With MACE-MPA-0 (machine-learned potential), we obtain for Pb3Hg3SeTe5 (space group Cm) a volume of 37.6 Å³ per atom.
With PBEsol, we obtain for CoIrLu$_2$ (space group P4/mmm) (at 10 GPa) a mean Fermi velocity of 4.214 10⁵ m/s, a spin polarisation near the Fermi level of 24.36 % and a largest spin moment on one atom of 0.361 μB.
With r2SCAN, we obtain for Al$_9$Cu$_4$Ir$_2$ (space group P-3m1) a volume of 15.0 Å³ per atom.
With MACE-MPA-0 (machine-learned potential), we obtain for NiRh$_2$Ru$_7$ (space group P3m1) (-4.5% (0001) biaxial strain, out-of-plane dimension fixed) an energy relative to the unstrained cell of 156.8 meV/atom and a mean in-plane stress, positive in tension of -45.14 GPa.